First-principles data

| Crystal | Space group | Theory | Result |
|---|---|---|---|
| Sc2SnP | Cmcm | DFT-r2SCAN | plasma frequency ωp 2.92 eV; r.m.s. Fermi speed 4.22 ×10⁵ m/s; electrical resistivity times electron MFP 26.4 ×10⁻¹⁶ Ω m²; minimum plasma energy ħω_p 2.37 eV; maximum Drude plasma frequency 3.74 eV; best-axis ρλ 16.0 ×10⁻¹⁶ Ω m² |
| RbVWO6 | P312 | r²SCAN shifted to the HSE06 gap | refractive index at 589 nm (E ⊥ c) 2.28; real part of the refractive index for E ∥ c at 589 nm 2.04 |
| C10H9O3N2Cl·H2O | P1 | r²SCAN+rVV10 | conduction-band effective mass 2.70 m0 |
| V3W4Mo | P4/mmm | DFT-r2SCAN | unscreened plasma energy of the conduction electrons 7.00 eV; smallest eigenvalue of the unscreened plasma frequency tensor 6.63 eV; lowest plasmon frequency 16.18 eV; −ε1/ε2 at 633 nm 0.05; solar-weighted absorptance of an optically thick sample 36 %; T_lum (film thickness 10 nm) 18 % |
| Li2Cu2PuS4 | C2/m | DFT-r2SCAN | avg. Bader vol. (Li) 4.3 Å3; avg. Bader vol. (Cu) 13.0 Å3; avg. Bader vol. (Pu) 18.2 Å3; avg. Bader vol. (S) 28.6 Å3 |
| HfZrCo2Zn | Imm2 | DFT-r2SCAN | Hf 5d partial density of states at the Fermi level per eV per Hf atom 0.66; Zr 4d partial density of states at the Fermi level per eV per Zr atom 0.73; Co 3d partial density of states at the Fermi level per eV per Co atom 0.37; Zn 3d partial density of states at the Fermi level per eV per Zn atom 0.012 |
| Zr3Rh | I-42m | DFT-r2SCAN | Zr 4d orbital occupancy per atom 3.0; barycentre of the filled part of the Zr 4d band referenced to the Fermi energy -1.65 eV; Rh 4d orbital occupancy per atom 8.3; barycentre of the filled part of the Rh 4d band referenced to the Fermi energy -3.22 eV |
| RbAl(SeO4)2 | P-3 | DFT-r2SCAN | mean atomic volume 15 Å³/atom |